{"formula": "Al2 Ni3 V1", "sg": "P4/mmm", "xc": "r²SCAN", "reflectance trough wavelength [nm]": 600, "reflectance at the dip [%]": 45}